Computed values

At the r²SCAN+rVV10 level, a top Hf atom (originally bonded to 5 O) carrying 4 CH3COO (the surface has 4 H on its O atoms) on bare a-HfO2 slab (1.19 nm² supercell) (remark: a state may be metastable; crowded by its periodic images; one patch of a glass that a learned potential made) shows a net Bader charge on the Hf atom of 2.74 e, a combined Bader charge of the ligands of -2.98 e, a Δz of the Hf atom (positive outward) of 1.89 angstrom, a minimum bond length of the Hf atom to the surface of 1.95 angstrom and a number of remaining Hf–surface bonds of 2.
At the r²SCAN+rVV10 level, a top Hf atom (originally bonded to already come out onto the surface, 6.3 Å from its site, and has 6 F) carrying 2 PMe3 on fluorinated (-111) surface of monoclinic HfO2 with 18.3 F atoms per nm² (after surface restructuring, in a cell of 1.31 nm²) (remark: a state may be metastable; the surface has many rebuilt forms, and lower ones may exist; the surface is metastable, as it has a lower form) shows a net Bader charge on the Hf atom of 2.69 e, a combined Bader charge of the ligands of 0.46 e, a Δz of the Hf atom (positive outward) of -0.09 angstrom, a minimum bond length of the Hf atom to the surface of 2.12 angstrom and a number of remaining Hf–surface bonds of 3.
According to r²SCAN+rVV10, a top Hf atom (originally bonded to 6 F) carrying 1 acac (the surface has 1 F fewer) on HfF4 surface with (100) orientation (1.52 nm² supercell) has a net Bader charge on the Hf atom of 2.89 e, a combined Bader charge of the ligands of -0.51 e, a Δz of the Hf atom (positive outward) of 0.04 angstrom, a minimum bond length of the Hf atom to the surface of 2.05 angstrom and a number of remaining Hf–surface bonds of 5.
At the r²SCAN+rVV10 level, a top Hf atom (originally bonded to 6 F) carrying 1 CH3COO (the surface has 1 F fewer) on HfF4(100) (1.52 nm² cell) shows a net Bader charge on the Hf atom of 2.92 e, a combined Bader charge of the ligands of -0.63 e, a Δz of the Hf atom (positive outward) of 0.02 angstrom, a minimum bond length of the Hf atom to the surface of 2.08 angstrom and a number of remaining Hf–surface bonds of 5.